Calculated properties

- intermetallic CrNi23Sn8 (space group No. 38): r2SCAN magnetization M 0.00 μB/atom
- polonium(IV) oxide (space group No. 225): r2SCAN magnetization M 0.00 μB/atom
- Zr19MoSb12N3Te (space group No. 149): r2SCAN magnetization M 0.00 μB/atom
- W3Ni4Pd5 (space group Pmmm): r2SCAN magnetization M 0.00 μB/atom
- calcium aluminum vanadium oxide Ca8AlV3O16 (space group No. 2): r2SCAN+U (remark: the magnetic order is undecided) magnetization M 0.07 μB/atom
- manganese vanadium sulfide Mn3VS4 (space group No. 166): r2SCAN+rVV10 magnetization M 0.00 μB/atom
- NaMg2Zr2TaN6 (space group No. 70): r2SCAN magnetization M 0.00 μB/atom
- Ge24N31H (space group No. 160): r2SCAN magnetization M 0.00 μB/atom
- cesium palladium tin telluride CsPd10Sn2Te4 (space group No. 123): r2SCAN+rVV10 magnetization M 0.00 μB/atom
- HfTi8Si15O48 (space group No. 1): r2SCANh magnetization M 0.00 μB/atom
- CaHfN2 (space group P63/mmc): r2SCAN magnetization M 0.00 μB/atom
- lutetium yttrium nitride Lu2YN3 (space group No. 164): r2SCAN magnetization M 0.00 μB/atom
- intermetallic KBaFe3Co3 (space group No. 38): r2SCAN magnetization M 0.00 μB/atom
- Cu6MnHfSb6F42 (space group No. 2): r2SCAN (remark: the magnetic order is undecided) magnetization M 0.02 μB/atom
- HfTi2HgC2Bi (space group R3m): r2SCAN magnetization M 0.00 μB/atom
- Ba2InAs2F (space group No. 122): r2SCAN+rVV10 magnetization M 0.00 μB/atom
- spinel ZnGa2O4 (space group Fd-3m): HSE06 magnetization M 0.00 μB/atom
- rutile zinc(II) fluoride (space group No. 136): HSE06 magnetization M 0.00 μB/atom
- MgCdTe2 (space group I-42d): HSEsol magnetization M 0.00 μB/atom
- Ag2Ge13O24 (space group P2/m): r2SCAN magnetization M 0.00 μB/atom
- holmium yttrium beryllium silicide Ho3YBe4Si4 (space group No. 164): r2SCAN (remark: 4f moments left out) magnetization M 0.00 μB/atom
- lithium barium tin telluride Li2BaSnTe4 (space group No. 121): r2SCAN+rVV10 magnetization M 0.00 μB/atom
- intermetallic Li15Au17 (space group No. 225): r2SCAN magnetization M 0.00 μB/atom
- RaCuO2 (space group P42/mmc): r2SCAN+U magnetization M 0.00 μB/atom